Relaxed structures from a DFT study of a free-standing (100) film of 6 cation layers cut from body-centred tetragonal (P42/mnm) AlN; indexed on a 5.3 × 5.3 × 3.1 Å cell, 2×1 cell, with 2 HF taken up on each face per 33 Å² cell

They can include metastable forms, forms that only their symmetry keeps from distorting, and reference structures, such as a clean host or a free molecule. Many lattices were held, and may come from another functional. Learned potentials proposed many of the starting structures, and made any amorphous part.

A film (24 Al, 4 F, 4 H and 24 N atoms), relaxed in r2SCAN+rVV10:
56
Lattice="6.1935 0 0 0 5.2741 0 0 0 31.3" pbc="T T F"
F 1.547 1.416 6.995
F 4.644 1.415 6.995
H 1.547 4.031 7.661
H 4.644 4.031 7.662
Al 1.547 0.951 8.592
Al 4.644 0.951 8.592
N 1.547 4.295 8.657
N 4.644 4.295 8.657
N 3.096 1.621 9.412
N 6.193 1.621 9.412
Al 3.096 3.518 9.397
Al 6.192 3.518 9.397
Al 3.096 1.702 11.296
Al 6.192 1.702 11.296
N 3.096 3.635 11.299
N 6.192 3.635 11.299
N 1.547 0.991 12.048
N 4.644 0.991 12.048
Al 1.547 4.353 12.058
Al 4.644 4.353 12.058
Al 1.547 0.924 13.948
Al 4.644 0.924 13.948
N 1.547 4.283 13.966
N 4.644 4.283 13.966
N 3.096 1.648 14.687
N 6.192 1.648 14.687
Al 3.096 3.56 14.707
Al 6.192 3.56 14.707
Al 3.096 1.712 16.593
Al 6.192 1.712 16.593
N 3.096 3.624 16.614
N 6.192 3.624 16.614
N 1.547 0.989 17.334
N 4.644 0.989 17.334
Al 1.547 4.347 17.352
Al 4.644 4.347 17.352
Al 1.547 0.918 19.242
Al 4.644 0.918 19.242
N 1.548 4.281 19.252
N 4.644 4.281 19.252
N 3.096 1.637 20.001
N 6.193 1.637 20.001
Al 3.096 3.57 20.005
Al 6.193 3.57 20.005
Al 3.096 1.754 21.903
Al 6.193 1.754 21.903
N 3.096 3.65 21.888
N 6.193 3.65 21.888
N 1.547 0.977 22.643
N 4.644 0.977 22.643
Al 1.548 4.32 22.708
Al 4.644 4.32 22.708
H 1.547 1.24 23.639
H 4.644 1.24 23.639
F 1.548 3.856 24.305
F 4.645 3.856 24.305
